Computed values

Crystal	Space group	Method	Calculated band gap [eV]
K2In2Al3F13	C2/m	HSE06	2.26
RbPt2S3	R-3m	r2SCAN+rVV10	1.40